Within GW (G0W0@r2SCAN), LiTl2GaF6 (lithium thallium gallium fluoride) (P-3m1, No. 164) is found to have a calculated maximum gap around the Fermi energy of 7.911 eV and a calculated energy separation between the highest filled and lowest empty states of 7.911 eV.
Within DFT-r2SCAN, the (100) surface of VPd2 (Immm) (12.1 Å film) is found to have a density of states N(E) averaged over approximately EF ± 0.2 eV of 0.886 states/eV per atom.
Within HSE12, MgZn2S2Te(010) surface (Imm2, No. 44) (10.2 Å film) is found to have a calculated electronic band gap of 2.4 eV.
Al replacing Mg (site 2 of 4) in Ca-Mg-Ag compound Ca3Mg7Ag4 (C2/m, No. 12) (1 in 21) was studied in r2SCAN+SOC, where its density of states N(E) averaged over approximately EF ± 0.4 eV equals 0.492 states/eV per atom.
Zn replacing Al (site 1 of 2) in Ru-Ni-Cu-Al compound RuNiCu2Al4 (Amm2, No. 38) (1 in 16) was studied in optB88-vdW, where its density of states N(E) averaged over approximately EF ± 0.4 eV equals 0.310 states/eV per atom.
CaMgF4 (I41md) was studied in DFT-HSE06, where its Voigt–Reuss–Hill shear modulus equals 28.42 GPa, its Hill-averaged Young's modulus equals 76.00 GPa, its alloy formation enthalpy from the P42/mnm parent compounds MgF2 and CaF2 equals 36.50 meV/atom, its ν_VRH equals 0.337, its aggregate compressional wave velocity VP equals 6.323 km/s and its polycrystalline shear wave velocity equals 3.136 km/s.
Au replacing Cd in KNaCdSnS4 (I-4, No. 82) (1 in 4) was studied in vdW-DF-cx, where its energy of substitution equals 2.0 eV.
Within DFT-HSE06, GeSi3(100) surface (P-4m2, No. 115) (13.6 Å film, hydrogen-capped) is found to have a z_max − z_min of the non-H nuclei in the slab of 11.66 Å and a closest contact distance among atoms other than hydrogen of 2.349 Å.
A neutral Te vacancy (site 2 of 2) in Sc6Si2Te3Se (P-1) (36-atom cell) was studied in DFT-r2SCAN, where its average displacement of first-nearest-neighbor atoms away from the defect site equals 0.011 Å and its largest host-atom relaxation distance equals 0.057 Å.
A neutral H interstitial in SnO2 (Pnma) (48-atom cell, O-rich) was studied in DFT-HSE06 (remark: doubtful: it includes the strain energy of another functional's geometry), where its defect formation enthalpy ΔHf equals 0.0 eV.
Within DFT-r2SCAN, the (10-10) surface of Ag2PbMnCl6 (silver lead manganese chloride) (R-3, No. 148) (7.7 Å film) (remark: doubtful: the result may have an error that comes from the set-up or the analysis) is found to have a largest local magnetic moment (spin contribution) of 4.488 μ_B.
the Co-Zn-Ga compound Co4ZnGa3 (R-3m, No. 166) was studied in DFT (LDA), where its density of states N(E) averaged over approximately EF ± 0.2 eV equals 0.348 states/eV per atom.
Within DFT-PBEsol, Hf3Fe2In (P4/mmm) is found to have a density of states N(E) averaged over approximately EF ± 0.2 eV of 0.703 states/eV per atom, a Voigt–Reuss–Hill shear modulus of 67.42 GPa, a Hill-averaged Young's modulus of 173.9 GPa, an elastic tensor component C11 of 286.2 GPa, an elastic tensor component C12 of 71.69 GPa and an elastic tensor component C13 of 81.17 GPa.
Within WC, the (100) surface of HfGeO4 (P-421m) (11.6 Å film) is found to have a VBM depth below vacuum of 7.4 eV.
Within r2SCAN+SOC, the (10-10) surface of IrPt2 (P-3m1) (7.2 Å film) is found to have a work function Φ of 5.5 eV.
Rh replacing Sn (site 2 of 2) in SnS2 (tin sulfide) (R-3m, No. 166) (1 in 12) was studied in rVV10 (remark: doubtful: the moment doesn't fit the electron count, so bands are partly filled on this k-mesh), where its net spin magnetic moment per cell equals 0.852 μ_B and its largest local magnetic moment (spin contribution) equals 0.094 μ_B.
Within TPSS, Zr3SnSi (Cmmm) (remark: doubtful: it includes the strain energy of another functional's geometry) is found to have a ΔHf of -0.7 eV atom⁻¹.
Within PBEsol+DMFT, Hf substituting for Mn (next to 3 Al and 9 Mn) in γ2-Mn5Al8 (R3m) (1 in 10) is found to have a largest screened d-shell local moment in the paramagnetic phase of 2.480 μ_B and a maximum instantaneous local moment of a d shell of 2.926 μ_B.
A film, in (100) orientation, of Au-Ag-In compound AuAg4In (about 13 Å thick (on the ordered crystal's own axes), with Cu for the outermost Ag) was studied in DFT-HSE06, where its calculated electronic band gap equals 0.0 eV.
Within DFT-PBEsol, the (11-20) surface of Cs4ZnAs2 (cesium zinc arsenide) (R-3m, No. 166) (6.2 Å film) is found to have an E_surf of 0.2 J/m².
Li6P2Te3Se5 (P1, No. 1) was studied in BLYP, where its electron band mass equals 0.80 m_0.
A neutral Cu vacancy defect (site 2 of 3) in La-Ni-Cu compound LaNi6Cu6 (C2/m, No. 12) (26-atom cell, from the pure elements) was studied in DFT-HSE06 (remark: doubtful: it includes the strain energy of another functional's geometry), where its defect formation enthalpy ΔHf equals 1.0 eV.
Be substituting for Al (4-fold site) in Ca2Al2O5 (Ima2) (1 in 8) was studied in DFT (LDA) (remark: doubtful: the moment doesn't fit the electron count, so bands are partly filled on this k-mesh), where its net spin magnetic moment per cell equals 0.775 μ_B and its largest local magnetic moment (spin contribution) equals 0.065 μ_B.
Within HISS, the (100) surface of Ba-Au-Al compound Ba6Au2Al (Fmmm, No. 69) (8.5 Å film) is found to have a work function Φ of 2.5 eV.
Within DFT-PBEsol, a neutral Ir vacancy (site 1 of 2) in MoIr6Rh (P-6m2) (24-atom cell) is found to have a density of states N(E) averaged over approximately EF ± 0.4 eV of 0.956 states/eV per atom.
A neutral O vacancy defect (3-fold site) in RbO8 (rubidium oxide) (C2/m, No. 12) (36-atom cell) was studied in optB88-vdW (remark: doubtful: the average over energy may be far from the value at the Fermi level itself, and can even change the other way), where its density of states N(E) averaged over approximately EF ± 0.4 eV equals 0.407 states/eV per atom.
Within DFT-r2SCAN, Sc replacing Ta in C15 TaV2 (1 in 8) is found to have a density of states N(E) averaged over approximately EF ± 0.4 eV of 1.489 states/eV per atom.
Hg replacing Al (13-fold site) in Ti-Ir-Al compound Ti6Ir7Al16 (Fm-3m, No. 225) (1 in 16) was studied in DFT-PBEsol, where its energy of substitution equals 2.0 eV.
The (110) surface of MoAs2 (C2/m) (9.1 Å film) was studied in DFT-PBEsol, where its work function Φ equals 4.8 eV.
Within DFT-HSE06, the (110) surface of Sc-Ir-Co-Ga compound ScIrCoGa (F-43m, No. 216) (6.4 Å film) (remark: doubtful: the cells may be in different spin or electronic states, so their differences needn't come from the stated change) is found to have a work function Φ of 3.9 eV.
Within DFT-r2SCAN, the Mo-Cu-Al compound Mo5CuAl2 (P-4m2, No. 115) is found to have a density of states N(E) averaged over approximately EF ± 0.4 eV of 0.580 states/eV per atom.
Within TASK, Ca3ZnMnO6 (calcium zinc manganese oxide) (R-3c, No. 167) (remark: not the ground state) is found to have a calculated maximum gap around the Fermi energy of 2.618 eV and a calculated energy separation between the highest filled and lowest empty states of 2.618 eV.